Calculated properties

cubic thallium manganese chloride was studied in BLYP, where its formation energy per atom equals -1.16 eV per atom.
Within hybrid DFT (HSE06), corundum-type Mg4Ta2O9 is found to have a formation energy per atom of -2.93 eV per atom.